DFT results

| compound | symmetry | system | theory | remark | surface energy [J/m2] |
|---|---|---|---|---|---|
| MoTi2C2O | P6_3/mmc | (0001)-oriented surface | DFT-PBEsol | - | 1.66 |
| BeZnTe2 | Pna2_1 | (120)-oriented surface | DFT-r2SCAN | - | 0.33 |
| indium nitride (InN) | Pbam | (110)-oriented surface | DFT-r2SCAN | - | 1.47 |
| Be2CdTe3 | Cc | (010)-oriented surface | r²SCAN+rVV10 | - | 0.47 |
| molybdenum trioxide (MoO3) | P6_3/m | (11-20)-oriented surface | DFT-r2SCAN | - | 0.31 |
| C5H8ON2F4 | C2/c | (11-2) surface | r²SCAN+rVV10 | - | 0.16 |
| AlGa4Mg2 | I4/mmm | (100)-oriented surface | DFT-r2SCAN | - | 0.86 |
| BeGeB2N4 | I-42m | (102) surface | DFT-r2SCAN | - | 1.88 |
| BiPbTe4 | R-3m | (0001)-oriented surface | DFT-r2SCAN | - | 0.05 |
| zinc-blende MnSe | F-43m | (211) surface | DFT-r2SCAN | - | 0.69 |
| La6Ni3Pd3P16S | P-43n | (210) surface, no spin | DFT-r2SCAN | - | 1.13 |
| BaBeSi | P63/mmc | (10-10) surface | DFT-r2SCAN | - | 0.64 |
| Al9Ni3Dy | R32 | (01-12)-oriented surface, no spin | DFT-r2SCAN | - | 1.81 |
| ScBi3S6 | R-3 | (21-34)-oriented surface | r²SCAN+rVV10 | - | 0.47 |
| magnesium gallate (MgGa2O4) | Pnma | (001)-oriented surface | DFT-r2SCAN | - | 1.18 |
| Al9Mg5YC10 | Cm | (100)-oriented surface | DFT-r2SCAN | - | 1.78 |
| TlSb2O6 | P42/mnm | (213) surface | DFT-r2SCAN | - | 0.45 |
| V2WO8 | Cm | (100) surface | r²SCAN+rVV10 | - | 0.86 |
| BaTiTeO6 | Pmc21 | (110) surface | r²SCAN+rVV10 | - | 1.32 |
| Ti8C5 | R-3m | (0001)-oriented surface | DFT-r2SCAN | - | 2.59 |
| Bi6PbO12 | P-1 | (120)-oriented surface | DFT-r2SCAN | perhaps lowered by a distortion | 0.41 |
| Au7Rb3 | Cmmm | (201)-oriented surface | DFT-r2SCAN | - | 0.44 |
| LuS2 | P2_1/c | (112)-oriented surface | r²SCAN+rVV10 | - | 0.76 |
| BeMgSe2 | I-42d | (102)-oriented surface | DFT-r2SCAN | - | 0.50 |